r2SCAN+rVV10 run on parallel bilayer of H-WTe2 on SnS2 with its upper layer shifted 5/6 of the cell's long diagonal from AbC CaC stacking, sites lettered from the bottom, anions in capitals, strained to a common lattice, AbC AbA is at 1/3 (remark: not checked against measurements; rough, as the gap is nearly or fully closed) finished: energy relative to AbC AbA stacking = 42.66 meV per unit cell, van der Waals gap (distance between facing atomic planes) = 3.698 Å, dipole potential step (upper vacuum relative to lower vacuum) = 183.3 mV